Computed values

* intermetallic Au3CuSn4(100) slab [C2/m], t_film = 5.5 Å: PW91 density of electronic states g(E) within roughly 0.2 eV on either side of the Fermi level 0.456 states/eV per atom
* TaWMo4P6 [Pmm2], neutral P vacancy (site 2 of 4), 24-atom cell: vdW-DF-cx density of electronic states g(E) within roughly 0.4 eV on either side of the Fermi level 0.501 states/eV per atom
* Sc3InAlN5 [I4mm]: LDA (remark: without LO-TO splitting) maximum zone-center phonon frequency (no LO-TO splitting) 786 cm^-1
* Zn2SeTe [P3m1], (11-20) surface, 8.3 Å film: PBEsol EA 3.58 eV